First-principles data

an extra Co atom in amorphous Ta3N5, charge +3, Fermi level at mid-gap, mean over cells' lowest sites by DD-PBE0 on r²SCAN geometries (remark: not checked against measurements; a learned potential made the glass; an electronic state is unsure; the glass settled further in some cells) → solution energy (against a free Co atom) -5.07 eV
a (100) superlattice of anatase TiO2 and HfO2, 2 and 2 cation planes in turn, stress-free, space group Pmna, the ideal anatase cell's axes, single domain at 0 K and fixed strain by r²SCAN+rVV10 with PBEsol's Born charges and ε∞ (remark: this method missed its lab check; functionals give different space groups) → mean static permittivity 47.6, static permittivity normal to the layers 24.1, static permittivity along a 24.1, static permittivity along b 98.0, static permittivity along c 20.7
Si(110) with each top-layer Si atom bearing one H, reaction Si-H* + SiH3(NiPr2) → Si-SiH3* + HNiPr2 (ligand exchange on a hydrogen-ended surface), 1.25 nm² surface cell by transition-state theory on rev-vdW-DF2//r²SCAN+rVV10 (remark: not checked against measurements) → log10 of the rate constant of crossing the barrier in s⁻¹ (from the adsorbed state, 100 °C) -3.6, log10 of the rate constant of crossing the barrier in s⁻¹ (from the adsorbed state, 200 °C) -0.3, log10 of the rate constant of crossing the barrier in s⁻¹ (from the adsorbed state, 300 °C) 1.8, log10 of the rate constant of crossing the barrier in s⁻¹ (from the adsorbed state, 400 °C) 3.3
c-BN, N-site vacancy (VN), total magnetization (μB): 0 for q = +1, 1 for q = 0 by DD-r²SCAN → mass-weighted displacement ΔQ between the charge states (+1/0) 1.12 amu^½ Å, largest displacement of an atom between the charge states (+1/0) 0.14 Å
amorphous In-Ga-Zn oxide (In:Ga:Zn = 2:3:1), O atom (bonded to 2 Ga; to 1 In and 2 Ga without the defect; 2.96 Å from the defect) at interstitial H (charge -1; as a hydroxyl; nearest metals Ga at 2.5 Å, In at 2.7 Å, Ga at 2.9 Å, In at 2.9 Å and Ga at 3.1 Å) by HSE06 on r²SCAN geometries (remark: such values missed their lab check; a learned potential made the glass; metals trap two of the electrons, and in HSE06 such forms are almost never as stable as charge +1) → quadrupole coupling C_Q of ¹⁷O 4.72 MHz
reaction Ir(cyclo[CH2CH2CHCHCH2CHCHCH])(Cp)* → Ir(Cp)* + cyclo[CH2CH2CHCHCH2CHCHCH]* on Ir(100) by harmonic transition-state theory on optB88-vdW//rev-vdW-DF2 (remark: the same calculation in rev-vdW-DF2 missed its lab check on barriers; a much lower path may exist; an earlier saddle may be higher) → log10 of the backward rate constant in s⁻¹ (300 °C, per site at unit coverages) -7.2
initially bare Ru(10-10), after adsorbing 13.1 Cl per nm², 0.92 nm² cell by RPBE//r²SCAN+rVV10 (remark: a rebuilt layer, which a real surface needn't reach; r2SCAN+rVV10 missed its lab check on level shifts; r2SCAN+rVV10's magnetism here may be an artefact) → work function 6.08 eV, change in work function from the unmodified surface 1.51 eV
Mg at the Σ13 (510)[001] symmetric tilt grain boundary in fcc Al, substituting for Al 2.3 Å from the boundary plane, one solute atom per 1.22 nm² by DFT-r2SCAN (remark: this method missed its lab check) → segregation energy from a substitutional site in bulk Al (negative if bound) -0.12 eV
hydroxylated (0001) surface of α-Al2O3 at a bridging OH coverage of 15.3 nm⁻², band of the Al-O stretch of OH bonded to two Al (mixed with the antisymmetric Si-C stretch of CH3 bonded to Si; 2 modes per cell) at the reacting site before the step O-H* + O-SiMe2(NMe2)* → (O)2SiMe2* + HNMe2 (earlier: SiMe2(NMe2)2 binds at O-H and loses NMe2 as HNMe2), cell area 1.4 nm² by DFT-PBEsol → mean length of the stretching bonds 1.822 Å
bare (110) surface of RuAl, ordered monolayer of the carboxylic acid C7HF5O2 (R-COOH → RCOO* + ½ H2, R = pentafluorophenyl), 3.99 molecules/nm², 2 per cell by r²SCAN+rVV10 on rev-vdW-DF2 geometries (remark: this kind of calculation missed its lab check; r2SCAN+rVV10's magnetism here may be an artefact; such changes were mostly too negative) → change in work function on coating 0.07 eV
clean Au(111) single-crystal surface, ordered monolayer of the carboxylic acid C8H8O2 (R-COOH → RCOO* + ½ H2, R = benzyl), 4.58 molecules/nm², 2 per cell by rev-vdW-DF2 (remark: this kind of calculation missed its lab check; such changes were mostly too negative; without the herringbone reconstruction) → change in work function on coating -0.64 eV
N on O's site near the interface of amorphous Al2O3 on amorphous InGaZnO4, 6.6 Å into the amorphous InGaZnO4 from interface 2 by HISS (remark: one site in one model; shallow levels aren't counted; includes a wider rearrangement of the stack; a more oxidized form may be more stable) → stable charge with the Fermi level at the VBM of amorphous InGaZnO4 5 e, stable charge with the Fermi level at the CBM of amorphous InGaZnO4 -1 e
gaseous IrF, name: iridium monofluoride by binary-encounter-Bethe (BEB) theory on Hartree-Fock orbitals with an ωB97M-V threshold (remark: not checked against measurements; its ionization threshold is unsure) → total electron-impact ionization cross section at 12 eV 0.437 Å², total electron-impact ionization cross section at 15 eV 1.31 Å², total electron-impact ionization cross section at 20 eV 2.80 Å², total electron-impact ionization cross section at 30 eV 4.85 Å², total electron-impact ionization cross section at 50 eV 6.52 Å²
Si-doped GaAlAs2 (P-4m2, 1.4×10²¹ cm⁻³, 12.5% of Al sites substituted), ordered-alloy model without spin-orbit coupling, periodic arrangement of neutral dopant atoms, undoped bulk r2SCAN cell dimensions by TASK on r²SCAN geometries (remark: not checked against measurements) → Fermi level above the conduction band edge (undoped host with as many electrons in rigid bands) 0.586 eV, density of states at the Fermi level (undoped host with as many electrons in rigid bands) 6.9e+21 per eV per cm³
ordered Mg0.5Zn0.5O (Pmc21), C interstitial defect (C_i), alloy with ordered site occupancies by DFT-r2SCAN (remark: the spin is unsure; a lower state may be missing) → unpaired electrons (charge +4) 0.0, unpaired electrons (charge +2) 0.0, unpaired electrons (charge +1) 1, unpaired electrons (charge 0) 2, local moment on the C atom (charge +1, in its PAW sphere) 0.26 μB, local moment on the C atom (charge 0, in its PAW sphere) 0.58 μB
amorphous GeSe2, reaction Ge-Se + H2O → Ge-OH + H-Se of one molecule with one Ge-Se bond, at one 2.36 Å bond picked as typical, with the attacked Ge bonded to 4 Se, and the leaving Se to 2 Ge at an angle of 95° to the bond by r²SCAN+rVV10 (remark: a learned potential made the glass) → zero-point correction to the energy of the molecule beside the bond before it reacts (relative to the free gas and the empty glass) 0.04 eV
cubic Y2O3 (Ia-3), Sb-for-Y substitution (SbY), Y site with O coordination number 6 and average bond distance 2.28 Å, supercell moment 0 μB for charge +2, 1 μB for charge +1 by DD-r²SCAN (remark: one charge is never the lowest (negative U); the host also self-traps holes; such values missed their lab check) → emission width at 0 K (hole capture at charge +1) 0.73 eV
(111) MgO/ZnO superlattice in the rock-salt structure, period of 3 + 1 cation planes, relaxed to zero stress, R-3m, pseudocubic frame with a ≤ b ≤ c, mechanically clamped single-domain response at 0 K by DFT (LDA) (remark: not checked against measurements; r2SCAN+rVV10 misses the rise in permittivity seen in real (Be,Mg)O films) → mean static permittivity 12.1, static permittivity normal to the layers 11.2, static permittivity along a 12.1, static permittivity along b 12.1, static permittivity along c 12.1
reaction Ti(OH)3-OTi(OH)3 + CH3COOH (aq, Ti-O cleavage, TiO2 cluster model), explicit solvation by 3 further H2O, 1 mol dm⁻³ etchant, mechanism in which the metal first coordinates the new ligand by ωB97M-V/SMD//B3LYP-D4 (remark: this method missed its lab check; includes the metal's uptake of water; the metal may hold too few waters; forms with a further bridge, which can be much lower, were left out) → electronic energy of the reactant complex relative to the separated reactants -88.6 kJ/mol, electronic energy of the first transition state relative to the separated reactants (Ti-O forms) -84.5 kJ/mol, electronic energy of the first intermediate relative to the separated reactants (with the bond whole and a new group other than water on the metal) -100.5 kJ/mol, electronic energy of the second transition state relative to the separated reactants (H transfer) -58.9 kJ/mol, electronic energy of the second intermediate relative to the separated reactants (with the bond whole and a new group other than water on the metal) -87.0 kJ/mol, electronic energy of the product complex relative to the separated reactants -51.7 kJ/mol
AlN (P63mc), brittle cleavage along a (10-10) sheet of Sn solutes occupying Al lattice sites, hexagonal wurtzite, tin at 1.62 atoms per nm² or 1 per 4 primitive cells in the plane, uncharged cell, to be split between atomic planes 1.79 Å apart exposing Al and N on both surfaces, Sn embedded in the host before separation by DFT-r2SCAN (remark: on a k-mesh that may miss the band edges) → calculated band gap (with any defect levels) 0.61 eV
tetragonal SrTiO3 (I4/mcm), Cr on Ti's site, charge 0, spin 1, about C1 symmetry, nucleus: Ti with 6 O at 1.87 to 2.06 Å, 3.86 Å from the atom with the most spin, mean of 2 alike by r²SCAN on HSE06 geometries (remark: hardly checked against measurements for such a metal; some of the distortion may be the host's own; in a test radical the isotropic part was over 25% off the all-electron value) → isotropic ⁴⁷Ti hyperfine coupling a 0.73 MHz, axial ⁴⁷Ti hyperfine coupling b (A∥ = a + 2b) 0.05 MHz
amorphous Ga-Zn oxide (Ga:Zn = 2:1), O atom (bonded to 2 Ga and 1 Zn; 2.60 Å from the defect) at interstitial H (charge -1; as a hydroxyl; nearest metals Ga at 2.4 Å, Ga at 2.5 Å, Ga at 2.6 Å, Ga at 2.8 Å and Zn at 3.0 Å) by DFT-r2SCAN (remark: not checked against measurements; a learned potential made the glass; metals trap two of the electrons; includes a lasting rearrangement of the glass; without the cell's charged background, about 0.2 eV higher per unit of positive charge; with the core hole its sign may differ) → initial-state O 1s binding-energy shift (relative to its element's mean in the defect-free film) 0.01 eV, initial-state O 1s binding-energy shift (relative to the same atom without the defect) -0.41 eV
gaseous Rh(EtCp)(CO), name: carbonyl(ethylcyclopentadienyl)rhodium by binary-encounter-Bethe (BEB) theory on G0W0 levels//ωB97X-D3(BJ) (remark: not checked against measurements; a ground state's spin is unsure) → electron-impact ionization rate coefficient (Maxwellian electrons, kT = 2 eV) 1.8e-15 m³/s, electron-impact ionization rate coefficient (Maxwellian electrons, kT = 3 eV) 9.7e-15 m³/s, electron-impact ionization rate coefficient (Maxwellian electrons, kT = 5 eV) 4.8e-14 m³/s, electron-impact ionization rate coefficient (Maxwellian electrons, kT = 10 eV) 2.1e-13 m³/s
low quartz (SiO2), Ir-for-Si substitution (IrSi), charge -2, spin 1/2, about C1 symmetry, nucleus: O with 1 Si at 1.58 Å and 1 Ir at 1.98 Å, 1.98 Å from the atom with the most spin by DD-PBE0 on HSE06 geometries → isotropic ¹⁷O hyperfine coupling a -8.16 MHz, axial ¹⁷O hyperfine coupling b (A∥ = a + 2b) -14.2 MHz, quadrupole coupling eQVzz/h of ¹⁷O -4.17 MHz, net spin on the atom (in its Voronoi cell) 0.077 electrons